Q: What does TPSS give for L10 IrTi (uniaxial [001] strain of -2.4%)?
A: The average DOS within approximately ±0.2 eV of the Fermi level is 0.992 states/eV per atom, the mean Fermi velocity ⟨vF⟩ is 4.129 10⁵ m/s and the applied uniaxial stress (σ > 0 for tension) is -4.654 GPa.

Task: estimate the PET-OMAD-S (machine-learned potential) result for A15 GeV₃ ([110] axis strained by +1.5%, remaining dimensions unchanged).
Answer: energy difference ΔE with respect to the unstrained lattice 2.323 meV per atom and applied uniaxial stress (σ > 0 for tension) 3.780 GPa